Simulation summary

## elemental silicon (Pm3̄m)
PBEsol results
VRH Poisson's ratio: 0.397
longitudinal sound speed in the polycrystalline material: 6.856 km/s
transverse sound velocity vt of the polycrystalline aggregate: 2.831 km/s
Debye temperature ΘD from the average sound velocity: 378.8 K
measured: Si (Fd-3m): Poisson's ratio 0.27 (single crystal, in (100) plane), longitudinal speed of sound 8600 m/s, transverse speed of sound 5.35 km/s (298 K, isotropic average from elastic moduli); Si (phase not stated): Debye temperature 645 K (listed as high-temperature value)

## Ba6 O8 Zr1 (Fm3̄m)
PBEsol results
VRH Poisson's ratio: 0.280
longitudinal sound speed in the polycrystalline material: 4.918 km/s
transverse sound velocity vt of the polycrystalline aggregate: 2.719 km/s
Debye temperature ΘD from the average sound velocity: 330.9 K

## Co1 Hf1 Ni1 Zr1 (F4̄3m)
r²SCAN results
VRH Poisson's ratio: 0.378
longitudinal sound speed in the polycrystalline material: 4.631 km/s
transverse sound velocity vt of the polycrystalline aggregate: 2.054 km/s
Debye temperature ΘD from the average sound velocity: 275.2 K

## xenon (Fm3̄m)
HSE06+D3 results
VRH Poisson's ratio: 0.277

## fluorite titanium(IV) oxide (Fm3̄m)
PBEsol results
VRH Poisson's ratio: 0.353
measured: TiO2 (rutile, P42/mnm): Poisson's ratio 0.27 (isotropic average)

## Cu3Mg (Pm-3m), on the lattice of Cu3Ag
optB86b-vdW results
VRH Poisson's ratio: 0.318
longitudinal sound speed in the polycrystalline material: 4.911 km/s
transverse sound velocity vt of the polycrystalline aggregate: 2.537 km/s
Debye temperature ΘD from the average sound velocity: 358.7 K

## Br6 Ca1 In1 (Fm3̄m)
r²SCAN results
VRH Poisson's ratio: 0.353

## strontium hexafluorogermanate (Fm3̄m)
PBEsol results
VRH Poisson's ratio: 0.336